Relaxed structures from a DFT study of a free-standing (001) film of 6 cation layers cut from antipolar orthorhombic (Pbca) ZrO2; indexed on a 10.1 × 5.3 × 5.1 Å cell, bare, doped with 1 Sr for Zr and 1 O vacancy per 53 Å² cell

They can include metastable forms, forms that only their symmetry keeps from distorting, and reference structures, such as a clean host or a free molecule. Many lattices were held, and may come from another functional. Learned potentials proposed many of the starting structures, and made any amorphous part.

A film (47 O, 1 Sr and 23 Zr atoms), relaxed in r2SCAN+rVV10:
71
Lattice="5.2627 0 0 0 10.0684 0 0 0 29.1" pbc="T T F"
O 1.582 4.966 6.998
O 4.219 9.985 7.011
O 1.854 1.856 7.715
O 4.487 3.021 7.723
Zr 5.261 1.255 8.163
Zr 2.625 3.627 8.153
Zr 0.416 5.996 8.226
Zr 3.05 8.959 8.237
O 1.98 7.142 8.745
O 4.607 7.813 8.761
O 3.973 5.18 9.282
O 1.35 9.77 9.31
O 3.899 0.187 9.527
O 1.264 4.696 9.506
O 0.568 2.006 10.215
O 3.193 2.869 10.212
Zr 2.386 1.091 10.735
Zr 5.016 3.787 10.715
Zr 2.521 6.142 10.658
Zr 5.152 8.824 10.678
O 0.68 7.047 11.244
O 3.321 7.907 11.283
O 3.907 5.202 11.928
O 4.019 0.156 11.996
O 1.383 4.733 11.953
O 1.278 9.746 11.972
O 1.978 2 12.693
O 4.612 2.876 12.682
Zr 2.786 3.806 13.242
Zr 0.195 6.143 13.187
Zr 2.865 8.83 13.247
Zr 0.171 1.094 13.263
O 2.021 7.046 13.724
O 4.658 7.924 13.81
O 3.919 0.188 14.546
O 1.257 4.764 14.483
O 3.996 5.193 14.458
O 1.376 9.766 14.546
O 0.67 2.059 15.238
O 3.256 2.857 15.177
Zr 2.452 1.054 15.738
Zr 2.483 6.212 15.676
Zr 5.07 3.841 15.757
Zr 5.034 8.884 15.889
O 0.659 7.119 16.24
O 3.217 8.02 16.169
O 1.422 4.806 17.027
O 3.956 5.342 16.976
O 3.848 0.272 17.152
O 1.212 10.005 17.185
O 4.512 2.912 17.591
Zr 0.249 6.303 18.194
Zr 5.256 1.174 18.401
Zr 2.949 4.129 18.373
O 1.795 2.359 18.571
O 4.653 8.137 18.561
Zr 2.801 9.038 18.652
O 1.945 7.231 18.791
O 4.093 5.533 19.53
O 1.406 4.873 19.64
O 1.321 0.171 19.809
O 3.923 0.465 19.796
O 3.842 3.11 20.138
Zr 2.358 1.829 20.458
Zr 2.532 6.338 20.848
O 2.922 8.28 20.92
Sr 0.024 8.68 21.071
Zr 5.144 4.459 21.15
O 1.019 2.764 21.582
O 0.693 6.36 21.617
O 3.544 5.155 22.102

A film (47 O, 1 Sr and 23 Zr atoms), relaxed in r2SCAN+rVV10:
71
Lattice="5.2627 0 0 0 10.0684 0 0 0 29" pbc="T T F"
O 1.568 4.996 7.003
O 4.21 10.003 7.027
O 1.843 1.881 7.718
O 4.47 3.044 7.718
Zr 5.251 1.285 8.17
Zr 2.614 3.656 8.158
Zr 0.402 6.027 8.228
Zr 3.036 8.991 8.256
O 1.963 7.178 8.751
O 4.585 7.842 8.797
O 3.961 5.209 9.276
O 1.336 9.799 9.333
O 3.885 0.222 9.546
O 1.251 4.734 9.508
O 0.551 2.042 10.203
O 3.181 2.903 10.215
Zr 2.364 1.129 10.747
Zr 5.007 3.822 10.717
Zr 2.515 6.192 10.658
Zr 5.125 8.87 10.702
O 0.678 7.103 11.273
O 3.315 7.936 11.328
O 1.372 4.789 11.946
O 3.899 5.24 11.917
O 3.993 0.192 12.029
O 1.255 9.777 12.005
O 1.946 2.044 12.656
O 4.602 2.913 12.688
Zr 2.768 3.833 13.213
Zr 0.185 6.194 13.188
Zr 0.158 1.118 13.301
Zr 2.833 8.908 13.293
O 1.98 7.123 13.797
O 4.614 7.946 13.891
O 3.973 5.241 14.434
O 1.246 4.808 14.46
O 3.88 0.219 14.613
O 1.363 9.809 14.605
O 3.225 2.891 15.136
O 0.67 2.083 15.162
Zr 5.051 3.842 15.67
Zr 2.479 6.21 15.694
Zr 2.405 1.155 15.879
Zr 5.036 8.874 15.884
O 0.656 7.084 16.345
O 3.203 7.991 16.346
O 1.435 4.756 17
O 3.933 5.229 16.97
O 3.923 0.246 17.189
O 1.17 9.851 17.216
O 4.583 2.832 17.436
O 1.899 2.094 17.955
Zr 0.261 6.021 18.191
Zr 2.946 3.827 18.308
Zr 5.259 1.233 18.508
Zr 2.735 9.048 18.478
O 4.489 7.823 18.63
O 1.703 7.335 19.082
O 4.035 5.339 19.481
O 1.416 4.666 19.622
O 4.06 0.017 19.754
O 4.077 2.737 19.853
O 1.345 9.931 19.895
Zr 0.043 8.332 20.383
Zr 2.622 6.191 20.893
Zr 5.125 4.112 21.042
Sr 2.713 1.403 21.34
O 3.517 7.939 21.26
O 0.7 6.583 21.395
O 0.713 2.598 21.828
O 3.466 4.767 21.997

A film (47 O, 1 Sr and 23 Zr atoms), relaxed in r2SCAN+rVV10:
71
Lattice="5.2627 0 0 0 10.0684 0 0 0 29.3" pbc="T T F"
O 4.068 0.063 7.02
O 1.433 5.139 7.013
O 1.7 2.018 7.682
O 4.328 3.184 7.704
Zr 5.113 1.422 8.154
Zr 2.472 3.781 8.154
Zr 0.264 6.158 8.242
Zr 2.902 9.122 8.256
O 1.82 7.308 8.791
O 4.454 7.969 8.799
O 3.83 5.343 9.297
O 1.206 9.933 9.32
O 3.756 0.351 9.538
O 1.12 4.868 9.527
O 0.431 2.181 10.166
O 3.047 3.032 10.191
Zr 2.237 1.256 10.741
Zr 4.867 3.94 10.715
Zr 2.374 6.299 10.679
Zr 5.01 8.986 10.698
O 3.193 8.042 11.332
O 0.572 7.246 11.355
O 3.887 0.291 12.01
O 1.234 4.909 11.986
O 3.771 5.372 11.958
O 1.137 9.911 11.984
O 1.804 2.182 12.631
O 4.467 3.018 12.618
Zr 2.661 3.955 13.223
Zr 2.685 8.96 13.248
Zr 0.037 1.258 13.298
Zr 0.082 6.246 13.26
O 1.833 7.214 13.946
O 4.455 7.987 13.958
O 3.777 0.281 14.53
O 3.861 5.324 14.542
O 1.276 9.892 14.543
O 1.088 4.864 14.571
O 3.136 2.928 14.962
O 0.542 2.176 15.232
Zr 2.4 1.252 15.795
Zr 4.831 3.883 15.841
Zr 4.952 8.928 15.796
Zr 2.301 6.106 15.891
O 0.969 7.547 16.667
O 3.534 7.608 16.738
O 3.636 10.032 16.982
O 0.971 0.136 17.095
O 3.537 4.986 17.059
O 1.059 4.654 17.162
O 3.663 2.418 17.405
Zr 2.233 8.806 18.124
Zr 2.461 3.783 18.534
Sr 5.036 6.351 18.505
Zr 4.76 0.954 18.577
O 1.138 2.223 19.069
O 3.423 9.74 19.436
O 1.927 7.304 19.491
O 3.953 4.602 19.596
O 0.813 9.688 19.618
O 1.45 4.683 20.145
O 3.888 2.028 20.205
Zr 2.143 0.929 20.758
O 4.416 7.181 20.817
Zr 5.248 3.458 20.963
Zr 3.06 5.731 21.228
Zr 0.923 8.055 21.197
O 1.258 2.282 21.859
O 1.888 9.578 22.041
O 4.163 4.462 22.238
O 1.713 6.667 22.287

A film (47 O, 1 Sr and 23 Zr atoms), relaxed in r2SCAN+rVV10:
71
Lattice="5.2627 0 0 0 10.0684 0 0 0 29.3" pbc="T T F"
O 4.232 0.063 7.02
O 1.597 5.139 7.014
O 1.864 2.019 7.683
O 4.493 3.184 7.705
Zr 0.016 1.422 8.154
Zr 2.637 3.782 8.155
Zr 0.428 6.159 8.242
Zr 3.065 9.124 8.256
O 1.983 7.31 8.791
O 4.617 7.97 8.799
O 3.993 5.344 9.297
O 1.369 9.934 9.32
O 3.918 0.352 9.537
O 1.283 4.869 9.527
O 0.593 2.182 10.167
O 3.209 3.034 10.192
Zr 2.399 1.257 10.742
Zr 5.029 3.941 10.715
Zr 2.536 6.3 10.679
Zr 5.172 8.987 10.698
O 3.356 8.043 11.334
O 0.734 7.248 11.355
O 4.049 0.294 12.01
O 1.395 4.912 11.986
O 3.932 5.374 11.958
O 1.299 9.913 11.984
O 1.966 2.184 12.631
O 4.628 3.02 12.619
Zr 2.821 3.958 13.224
Zr 2.847 8.964 13.248
Zr 0.198 1.261 13.298
Zr 0.242 6.251 13.26
O 1.994 7.219 13.946
O 4.616 7.992 13.96
O 3.937 0.286 14.53
O 4.02 5.329 14.542
O 1.437 9.898 14.543
O 1.248 4.871 14.571
O 3.295 2.935 14.964
O 0.701 2.183 15.231
Zr 2.559 1.258 15.794
Zr 4.991 3.89 15.841
Zr 5.111 8.937 15.799
Zr 2.461 6.116 15.891
O 1.13 7.558 16.667
O 3.694 7.62 16.74
O 3.796 10.044 16.984
O 1.131 0.147 17.095
O 3.698 4.997 17.058
O 1.219 4.666 17.159
O 3.827 2.432 17.407
Zr 2.393 8.819 18.127
Zr 2.62 3.797 18.533
Sr 5.199 6.361 18.505
Zr 4.92 0.969 18.579
O 1.303 2.235 19.068
O 3.58 9.758 19.439
O 2.086 7.319 19.494
O 4.109 4.616 19.597
O 0.972 9.703 19.618
O 1.604 4.704 20.138
O 4.055 2.04 20.211
Zr 2.302 0.948 20.758
O 4.571 7.2 20.813
Zr 0.145 3.479 20.965
Zr 3.215 5.752 21.224
Zr 1.076 8.075 21.197
O 1.435 2.316 21.855
O 2.032 9.601 22.044
O 4.322 4.487 22.236
O 1.87 6.688 22.286

A film (47 O, 1 Sr and 23 Zr atoms), relaxed in r2SCAN+rVV10:
71
Lattice="5.2627 0 0 0 10.0684 0 0 0 29.3" pbc="T T F"
O 1.681 5.064 7.034
O 4.301 10.058 7.016
O 1.936 1.942 7.719
O 4.575 3.11 7.688
Zr 0.078 1.343 8.162
Zr 2.726 3.704 8.163
Zr 3.134 9.031 8.242
Zr 0.513 6.066 8.273
O 2.06 7.219 8.825
O 4.693 7.878 8.78
O 4.077 5.258 9.341
O 1.436 9.846 9.292
O 3.992 0.248 9.525
O 1.365 4.766 9.555
O 0.648 2.083 10.208
O 3.304 2.936 10.165
Zr 2.477 1.178 10.71
Zr 2.612 6.196 10.724
Zr 5.247 8.874 10.673
Zr 5.101 3.866 10.754
O 3.441 7.942 11.345
O 0.79 7.134 11.353
O 4.103 0.193 11.977
O 1.489 4.81 12.034
O 4.003 5.271 12.009
O 1.378 9.807 11.952
O 2.085 2.094 12.609
O 4.656 2.93 12.636
Zr 0.264 1.166 13.192
Zr 2.935 8.922 13.249
Zr 2.899 3.861 13.316
Zr 0.314 6.211 13.291
O 2.102 7.167 13.905
O 4.69 7.97 13.963
O 1.438 9.873 14.538
O 3.933 0.261 14.562
O 1.4 4.823 14.558
O 4.146 5.255 14.566
O 0.783 2.21 14.898
O 3.423 2.921 15.342
Zr 2.389 1.247 15.816
Zr 5.172 9.038 15.815
Zr 0.03 3.859 15.877
Zr 2.594 6.187 15.852
O 0.952 7.414 16.403
O 3.664 7.822 16.756
O 1.295 5.079 16.99
O 4.03 0.325 17.185
O 3.965 5.141 17.152
O 1.377 9.935 17.158
O 1.113 2.43 17.314
Zr 0.037 6.394 18.15
Zr 2.877 8.955 18.408
Zr 0.21 1.136 18.623
Sr 2.332 3.991 18.74
O 1.891 7.162 18.962
O 4.192 2.654 19.121
O 4.293 7.655 19.46
O 0.339 5.031 19.606
O 1.346 9.713 19.697
O 3.944 0.108 19.805
O 1.206 2.222 20.295
Zr 4.773 3.506 20.784
Zr 2.615 6.823 20.872
O 3.254 4.946 20.979
Zr 5.201 8.846 21.192
Zr 2.44 0.82 21.25
O 0.846 7.148 21.643
O 3.307 8.563 21.79
O 3.721 2.18 21.897
O 0.928 0.106 22.284

A film (47 O, 1 Sr and 23 Zr atoms), relaxed in r2SCAN+rVV10:
71
Lattice="5.2627 0 0 0 10.0684 0 0 0 29.2" pbc="T T F"
O 4.292 0.043 6.991
O 1.675 5.12 7.012
O 1.927 2 7.7
O 4.567 3.163 7.665
Zr 0.07 1.396 8.139
Zr 2.721 3.76 8.142
Zr 3.128 9.081 8.217
Zr 0.508 6.12 8.254
O 2.056 7.27 8.804
O 4.689 7.93 8.753
O 4.072 5.311 9.326
O 1.428 9.898 9.264
O 3.985 0.297 9.499
O 1.358 4.816 9.536
O 3.298 2.988 10.144
O 0.639 2.135 10.191
Zr 5.24 8.92 10.647
Zr 2.471 1.228 10.683
Zr 5.095 3.918 10.737
Zr 2.606 6.242 10.705
O 0.78 7.176 11.324
O 3.43 7.994 11.314
O 4.095 0.245 11.946
O 1.371 9.856 11.922
O 1.481 4.855 12.016
O 3.992 5.321 11.999
O 2.082 2.142 12.585
O 4.646 2.982 12.621
Zr 0.255 1.21 13.163
Zr 2.928 8.975 13.224
Zr 2.888 3.905 13.299
Zr 0.309 6.268 13.267
O 2.101 7.214 13.875
O 4.701 8.032 13.898
O 3.937 0.318 14.527
O 1.39 4.886 14.539
O 1.425 9.924 14.503
O 4.139 5.308 14.563
O 0.792 2.277 14.862
O 3.43 2.976 15.339
Zr 2.388 1.28 15.779
Zr 0.036 3.913 15.837
Zr 2.602 6.259 15.825
Zr 5.153 9.065 15.788
O 0.844 7.382 16.365
O 3.491 8 16.539
O 1.349 5.078 16.988
O 1.374 9.95 17.114
O 4.033 0.418 17.16
O 4.009 5.246 17.175
O 1.169 2.427 17.271
Zr 0.144 6.382 18.153
Zr 2.901 9.026 18.386
Zr 0.218 1.158 18.556
Sr 2.384 3.929 18.686
O 2.081 7.18 18.889
O 4.378 2.847 19.034
O 4.62 7.984 19.078
O 1.344 9.79 19.652
O 3.904 0.275 19.786
O 0.649 5.22 19.808
O 1.251 2.266 20.294
Zr 4.817 3.536 20.795
Zr 2.278 6.648 20.831
O 3.336 4.951 20.901
Zr 5.105 8.866 21.055
Zr 2.375 0.85 21.224
O 3.156 8.432 21.437
O 0.623 7.177 21.714
O 3.736 2.216 21.834
O 0.835 0.096 22.209

A film (47 O, 1 Sr and 23 Zr atoms), relaxed in r2SCAN+rVV10:
71
Lattice="5.2627 0 0 0 10.0684 0 0 0 29.3" pbc="T T F"
O 1.705 4.767 7.023
O 4.428 9.949 7.224
O 4.372 7.199 7.333
O 4.574 3.041 7.833
Zr 0.412 5.878 8.031
O 2.041 1.789 8.335
Zr 2.731 3.684 8.332
Zr 3.404 8.587 8.294
Zr 0.024 1.252 8.359
O 1.794 7.203 8.738
O 4 5.173 9.32
O 1.33 4.793 9.604
O 1.188 9.766 9.628
O 3.915 0.188 9.666
O 4.082 7.75 10.105
O 0.475 2.171 10.344
Zr 2.329 1.191 10.572
O 3.127 3.039 10.638
Zr 2.523 6.305 10.586
Zr 5.042 3.981 10.856
Zr 5.118 9.204 11.102
O 1.61 7.963 11.663
O 1.151 5.327 11.969
O 3.847 5.497 11.959
O 3.724 0.461 12.2
O 1.173 0.449 12.331
O 5.068 3.081 12.828
O 4.36 8.099 12.998
Sr 2.531 3.765 13.248
Zr 0.013 6.265 13.334
Zr 2.444 8.998 13.294
Zr 5.047 1.323 13.745
O 1.639 7.425 14.311
O 3.867 5.419 14.694
O 1.081 5.017 14.752
O 1.124 9.975 14.772
O 3.72 10.023 14.8
O 3.657 2.546 15.166
O 0.961 2.356 15.267
Zr 5.001 3.988 15.919
Zr 2.395 1.124 16.046
Zr 2.36 6.218 15.958
Zr 5.101 8.915 16.115
O 3.289 7.957 16.644
O 0.595 7.154 16.728
O 3.826 5.218 17.245
O 3.998 0.233 17.349
O 1.32 4.778 17.289
O 1.231 9.847 17.316
O 1.922 2.101 17.938
O 4.542 2.913 17.902
Zr 0.09 1.219 18.633
Zr 2.732 3.861 18.57
Zr 0.227 6.176 18.56
Zr 2.881 8.857 18.571
O 2.036 7.111 19.123
O 4.673 7.949 19.13
O 3.969 5.275 19.742
O 1.362 9.795 19.761
O 3.915 0.199 20
O 1.263 4.789 19.967
O 0.659 2.174 20.509
O 3.297 2.821 20.463
Zr 2.218 1.007 21.044
Zr 4.831 3.982 21.031
Zr 2.621 6.358 21.137
Zr 0 8.713 21.138
O 0.773 6.945 21.607
O 3.408 8.114 21.606
O 1.046 0 22.277
O 3.661 4.988 22.264

A film (47 O, 1 Sr and 23 Zr atoms), relaxed in r2SCAN+rVV10:
71
Lattice="5.2627 0 0 0 10.0684 0 0 0 29.3" pbc="T T F"
O 1.481 4.956 6.991
O 4.114 9.972 6.994
O 1.755 1.856 7.685
O 4.375 3.021 7.674
Zr 5.158 1.259 8.128
Zr 2.527 3.62 8.142
Zr 0.318 5.996 8.207
Zr 2.95 8.963 8.237
O 1.88 7.143 8.719
O 4.514 7.814 8.761
O 3.888 5.183 9.273
O 1.242 9.779 9.293
O 3.8 0.213 9.503
O 1.17 4.721 9.514
O 0.477 2.042 10.157
O 3.109 2.886 10.192
Zr 2.446 6.16 10.627
Zr 2.275 1.11 10.709
Zr 4.926 3.794 10.713
Zr 5.037 8.838 10.67
O 3.185 7.945 11.206
O 0.622 7.089 11.301
O 3.819 5.227 11.932
O 1.152 9.785 11.948
O 3.91 0.185 11.963
O 1.321 4.778 11.988
O 1.875 2.06 12.636
O 4.529 2.901 12.669
Zr 2.729 3.777 13.224
Zr 0.126 6.138 13.181
Zr 2.742 8.94 13.22
Zr 0.066 1.089 13.316
O 4.344 7.786 13.665
O 1.72 7.213 14.137
O 3.815 0.224 14.495
O 3.959 5.228 14.507
O 1.392 9.93 14.477
O 1.182 4.736 14.565
O 0.545 2.089 15.236
O 3.167 2.947 15.22
Zr 2.383 5.946 15.733
Zr 2.39 1.137 15.835
Sr 5.168 8.629 15.809
Zr 4.973 3.795 15.868
O 1.77 7.393 17.043
O 3.81 0.215 17.127
O 3.786 5.226 17.051
O 1.189 4.872 17.164
O 1.251 9.985 17.191
O 1.844 2.227 17.837
O 4.513 2.908 17.791
O 4.39 7.798 18.111
Zr 0.017 1.098 18.401
Zr 2.754 3.88 18.422
Zr 2.683 8.967 18.361
Zr 0.402 6.34 18.478
O 4.135 5.352 19.569
O 3.799 0.208 19.685
O 1.713 7.459 19.711
O 1.252 9.874 19.673
O 1.448 4.911 19.893
O 3.309 2.955 20.299
O 0.617 2.152 20.384
Zr 2.341 1.162 20.769
Zr 5.036 3.957 20.771
Zr 2.977 6.279 21.217
O 4.155 7.861 21.25
Zr 0.75 8.53 21.338
O 1.684 0.03 22.231
O 4.11 4.923 22.191
O 1.528 7.021 22.309

A film (47 O, 1 Sr and 23 Zr atoms), relaxed in r2SCAN+rVV10:
71
Lattice="5.2627 0 0 0 10.0684 0 0 0 29.4" pbc="T T F"
O 1.46 5.054 7.002
O 4.093 10.063 7.003
O 1.733 1.951 7.683
O 4.353 3.115 7.682
Zr 5.139 1.354 8.134
Zr 2.504 3.713 8.15
Zr 0.295 6.093 8.219
Zr 2.934 9.056 8.251
O 1.857 7.239 8.741
O 4.497 7.908 8.778
O 3.869 5.28 9.283
O 1.227 9.873 9.306
O 3.785 0.307 9.514
O 1.152 4.819 9.526
O 0.461 2.139 10.152
O 3.087 2.984 10.197
Zr 2.416 6.254 10.643
Zr 2.26 1.203 10.72
Zr 4.907 3.888 10.715
Zr 5.026 8.934 10.687
O 3.17 8.036 11.223
O 0.615 7.196 11.345
O 3.8 5.33 11.946
O 3.899 0.273 11.976
O 1.286 4.881 12.006
O 1.139 9.881 11.962
O 1.847 2.158 12.62
O 4.515 2.993 12.65
Zr 2.711 3.884 13.209
Zr 0.099 6.217 13.228
Zr 2.733 8.978 13.218
Zr 0.067 1.194 13.318
O 4.349 7.877 13.674
O 1.709 7.275 14.208
O 3.837 0.274 14.484
O 1.407 10.005 14.48
O 1.113 4.801 14.617
O 3.886 5.324 14.556
O 3.149 2.96 15.055
O 0.579 2.178 15.281
Zr 2.46 1.172 15.76
Sr 5.184 8.705 15.835
Zr 4.864 3.849 15.869
Zr 2.264 5.957 15.863
O 3.718 0.094 17.088
O 3.641 5.13 17.074
O 1.578 7.406 17.138
O 1.212 0.243 17.278
O 1.088 4.779 17.319
O 3.982 2.62 17.483
O 4.239 7.719 17.98
Zr 2.539 8.989 18.353
Zr 4.986 1.07 18.535
Zr 2.755 3.894 18.571
Zr 0.264 6.484 18.742
O 1.267 2.452 19.158
O 4.242 5.025 19.496
O 3.672 10.06 19.664
O 1.918 7.496 19.762
O 1.045 9.936 19.81
O 3.879 2.499 20.118
O 1.65 4.941 20.124
O 4.692 7.307 20.691
Zr 2.298 1.229 20.83
Zr 0.115 3.698 20.919
Zr 3.169 6.043 21.192
Zr 1.033 8.405 21.412
O 1.286 2.534 21.922
O 4.238 4.714 22.154
O 2.108 9.884 22.18
O 1.961 7.009 22.398
